DFT results

AsBeHSr (P3m1) by HSE06 → ΔE_f -0.82 eV/atom
HfNbSnTi, slab cut parallel to the (110) plane, roughly 12 Å in thickness, outermost Sn sites occupied by Al by HSE12+SOC → DOS near E_F (about ±0.2 eV) 0.613 states/eV per atom
Ag2AuPt (C2/m), (010) facet, 4.2 Å thin film by HSE06 (remark: doubtful) → work function Φ 4.42 eV
Rh (Fm-3m), Mg substituting for Rh, 1 in 27 by BEEF-vdW → substitution energy -0.72 eV
BrI2Na3 (I4/mmm) by GGA-PBEsol → electron effective mass m* 0.28 m_0
wadsleyite (Mg2O4Si) (Imma), Nb-for-Si substitution (NbSi), 1 of 4 replaced by mBJ → net magnetic moment of the simulation cell (spin only) 1 μ_B, highest spin moment of any atom 0.889 μ_B
hexagonal N3W2, B-for-N substitution (BN) (3-fold site), 1 of 24 replaced by optB88-vdW → DOS near E_F (about ±0.4 eV) 0.236 states/eV per atom
BiGaSr4 (C2/c), In-for-Bi substitution (InBi), 1 of 4 replaced by MGGAC → DOS near E_F (about ±0.4 eV) 0.568 states/eV per atom
InLaPdPt (P63mc), (10-10) facet, 8.0 Å thin film by PET-OMAD-S (machine-learned potential) → specific surface energy 1.31 J m⁻²
Ba2Sb4Sn2Sr (C2/m), Ge-for-Sb substitution (GeSb) (7-fold site), 1 of 16 replaced by LDA → DOS near E_F (about ±0.4 eV) 0.273 states/eV per atom
FeIr2PdTi2Zn2 (P-4m2) by v2-sregTM → calculated bandgap 0.00 eV
Fe2Pt9Sc (P4/mmm) by r²SCAN (remark: not the ground state) → DOS near E_F (about ±0.4 eV) 0.679 states/eV per atom, spin polarization ratio near the Fermi energy -10.33 %, highest spin moment of any atom 3.641 μ_B
Al2CrMn (P4mm), (110) facet, 4.1 Å thin film by PBEsol+SOC → work function Φ 4.58 eV
MnPt2Ta (I4/mmm), (100) facet, 5.8 Å thin film by HSE03 → DOS near E_F (about ±0.2 eV) 0.552 states/eV per atom, spin polarization ratio near the Fermi energy 5.22 %, highest spin moment of any atom 4.531 μ_B
MoTi5 (P-1), neutral Mo-site vacancy (VMo), cell size N_atoms = 36 by rev-vdW-DF2 → DOS near E_F (about ±0.4 eV) 1.381 states/eV per atom
Al2Au, slab cut parallel to the (311) plane, roughly 13 Å in thickness, outermost Al sites occupied by Ga by HISS+SOC → DOS near E_F (about ±0.2 eV) 0.358 states/eV per atom